Calculated properties

BrI6Ta3Te in No. 156 | HSE06+D3 | calculated band gap: 1.11 eV
ordered Pt3Cd0.5Zn1.5 in No. 11 | r2SCAN meta-GGA | volume: 15.0 Å³ per atom
Mg3CdSe4 in Pmn21 | a fit to the RPA's screening (on r2SCAN's bands) | inverse range of the screening: 1.15 Å⁻¹
B2GdHO5 in No. 4 | r2SCAN meta-GGA | density: 4.80 g/cm³ | energy above competing phases: 32 meV/atom | cohesive energy: 6.38 eV/atom